MnRhZn6 (space group P-6m2) / r2SCAN meta-GGA / volume: 14 Å³ per atom
C4H4FN3O (space group P21/c) / r2SCAN+rVV10 / field gradient Vzz (O): -12.8 ×10²¹ V/m² / field gradient's asymmetry (O): 0.78 / quadrupole coupling size (O): 7.94 MHz / highest NQR line (O): 2.18 MHz / field gradient Vzz (F): 28.6 ×10²¹ V/m² / field gradient's asymmetry (F): 0.09
cubic La₄AsSe₃ (space group Pm3̄m, No. 221) / r2SCAN+rVV10 / states at the Fermi level: 0.49 per eV per atom
rhombohedral NaTlAl₂Cl₈ (space group R3̄, No. 148) / r2SCAN+rVV10 / volume: 26 Å³ per atom
orthorhombic YbPdSn₂ (space group Cmcm, No. 63) / r2SCAN meta-GGA / interband ε2 (0.5 eV): 78 / interband ε2 (0.75 eV): 48 / interband ε2 (1 eV): 27 / interband ε2 (1.25 eV): 22 / interband ε2 (1.5 eV): 20 / interband ε2 (2 eV): 18
cubic BaPuO₃ / r2SCAN+U / energy above hull: 43 meV/atom / density: 8.28 g/cm³; vs experimental value: density = 8.52 g/cm³ (cubic)
cubic RhPdZnIn (space group F4̄3m, No. 216) / r2SCAN meta-GGA / formation energy: -0.5 eV per atom
orthorhombic Bi₃GaSe₆ (space group Cmc2₁, No. 36) / HSE06 hybrid DFT / computed band gap: 1.4 eV